Calculated properties

* MgCN2 (I-42d), (110) surface, 9.5 Å film: HISS (remark: doubtful: the cells may differ in a second way, such as a distortion that only some of them made, so their differences needn't come from the stated change) calculated smallest direct gap 5.837 eV
* tetragonal Nb5S2 (I4/mmm, no. 139): PBEsol volume 16.5 Å³/atom
* rhombohedral Cd2HfTiO6 (R3, no. 146): PBEsol highest zone-centre vibration of the computed cell 667.9 cm⁻¹, median energy of the optical transitions 6.773 eV, energy of mixing from CdHfO3 and CdTiO3 in the R-3 structure 5.660 meV/atom
* (110) tetragonal MgScHfFe surface (P4mm, no. 99), 10.8 Å film: PBEsol surface energy 1.42 J/m2
* orthorhombic HfZr3 (Pmm2, no. 25), neutral Hf-on-Zr antisite (site 2 of 3), 32-atom cell: r²SCAN mean outward shift of the defect site's first shell of neighbours -0.011 Å, largest shift of a host atom 0.013 Å
* rhombohedral GaB4P5 (R3m, no. 160), neutral interstitial Li atom, 30-atom cell, from the pure elements: PBEsol (remark: doubtful: it relaxed to a cell whose proportions differ from the given one's by over 8%) formation energy 0.98 eV
* (10-10) hexagonal HfIrIn surface (P-62m, no. 189), 8.8 Å film: PBEsol density of states within about 0.2 eV of the Fermi level 0.655 states/eV per atom
* (0001) rhombohedral Ag2Al3 surface (R-3m, no. 166), 10.8 Å film: PBEsol density of states within about 0.2 eV of the Fermi level 0.421 states/eV per atom